formula	system	functional	result
gaseous SbH	-	PBE0-D3(BJ)	dipole moment 0.19 D; orbital energy of the HOMO -6.46 eV; calculated HOMO-LUMO separation 3.59 eV; zero-point energy (ZPE) 11.6 kJ mol⁻¹; standard absolute molar entropy, 298 K 212 J/(mol K); harmonic wavenumber of the strongest infrared band 1936 cm⁻¹
gaseous [Sb(OtBu)3]2	-	PBE0-D3(BJ)	dipole moment 0.00 D; orbital energy of the HOMO -6.76 eV; calculated HOMO-LUMO separation 6.24 eV; zero-point energy (ZPE) 1980.5 kJ mol⁻¹; standard absolute molar entropy, 298 K 1064 J/(mol K); harmonic wavenumber of the strongest infrared band 970 cm⁻¹
gaseous Ti(N(CH3)2)2(SiH3)Cp	-	ωB97X-D3(BJ)	dipole moment μ 3.33 D
gaseous CH3CH2OSiH2OSiH2OH	-	ωB97X-D3(BJ)	dipole moment μ 2.67 D
gaseous Rh(C5Me5)(C2H4)	name: (ethylene)(pentamethylcyclopentadienyl)rhodium	ωB97M-V without VV10//ωB97X-D3(BJ)	μ 2.04 D
gaseous RuCp(CO)	name: carbonyl(cyclopentadienyl)ruthenium	ωB97M-V without VV10//ωB97X-D3(BJ)	μ 2.38 D
gaseous MoH(NH2)Br4	-	ωB97X-D3(BJ)	dipole moment μ 2.11 D
gaseous Zn(acac)2(AsH3)	acac: acetylacetonato	PBE0-D3(BJ)	dipole moment 0.38 D; orbital energy of the HOMO -6.69 eV; calculated HOMO-LUMO separation 5.38 eV; zero-point energy (ZPE) 652.7 kJ mol⁻¹; standard absolute molar entropy, 298 K 670 J/(mol K); harmonic wavenumber of the strongest infrared band 1644 cm⁻¹
gaseous Cu3(C5H4F3N2)3 (C5H4F3N2 has SMILES Cc1cc(C(F)(F)F)n[n-]1)	from the crystal with space group Cc, 2 formula units per primitive cell	rev-vdW-DF2	dipole moment μ 6.43 D; mean distance between bonded copper and nitrogen atoms 1.844 angstrom
gaseous CoCl2(C2H4)	name: dichloro(ethylene)cobalt	ωB97M-V without VV10//ωB97X-D3(BJ)	μ 4.19 D
isolated neutral Y–La diatomic system	lowest electronic state found, positive if the La end is positive	scalar-relativistic r²SCAN	electric dipole moment μ(r = 1.4 Å) 0.86 D; electric dipole moment μ(r = 1.5 Å) 1.13 D; electric dipole moment μ(r = 1.6 Å) 1.04 D; electric dipole moment μ(r = 1.8 Å) 0.73 D; electric dipole moment μ(r = 2 Å) -0.11 D; electric dipole moment μ(r = 2.2 Å) 0.64 D
isolated neutral Cu–Ta diatomic system	lowest electronic state found, positive if the Ta end is positive	scalar-relativistic r²SCAN	electric dipole moment μ(r = 0.35 Å) -2.49 D; electric dipole moment μ(r = 0.4 Å) 1.62 D; electric dipole moment μ(r = 0.45 Å) 1.23 D; electric dipole moment μ(r = 0.5 Å) 1.11 D; electric dipole moment μ(r = 0.6 Å) 4.29 D; electric dipole moment μ(r = 0.7 Å) 3.73 D